{"compound": "AlC2Ta3", "space_group": "#194", "system": "uniaxial [1-100] strain of +1%", "method": "DFT-PBEsol", "density of states within about 0.4 eV of the Fermi level [states/eV per atom]": 0.208, "energy relative to the unstrained cell [meV/atom]": 1.514, "uniaxial stress, positive in tension [GPa]": 3.824}